DFT results

1. bixbyite In2O3 in Ia-3, S on O's site, charge +3, spin 1/2, about C1 symmetry, nucleus: In with 4 O at 2.04 to 2.11 Å and 1 S at 2.51 Å, 2.51 Å from the atom with the most spin: PBEsol on HSE06 geometries (remark: this charge is never the stable one) NQCC of ¹¹⁵In 466 MHz, Voronoi spin population of the atom 0.022 electrons
2. InGaZnO4 in P2/m, Si on Ga's site next to Zn on Ga's site, Ga and Zn ordered in rows, charge +1, spin 1/2, about C1 symmetry, nucleus: In with 6 O at 2.16 to 2.23 Å, 4.63 Å from the atom with the most spin: r2SCAN on HSE06 geometries NQCC of ¹¹⁵In 176 MHz, Voronoi spin population of the atom -0.001 electrons